Computed values

We ran r2SCAN on HSE06 geometries on the complex formed by Te substituting for P and a vacant P site (TeP–VP) in GaP (charge +1, spin 1/2, about C1 symmetry, nucleus: Te with 4 Ga at 2.62 to 2.89 Å, part of the defect, 4.24 Å from the atom with the most spin) (remark: this charge is never the stable one; the isotropic part lacks core polarization; in a test radical the isotropic part was over 25% off the all-electron value) and found that its isotropic hyperfine constant a_iso of tellurium-125 is -135 MHz and its anisotropic ¹²⁵Te hyperfine constant b (A∥ = a + 2b) is -14.6 MHz.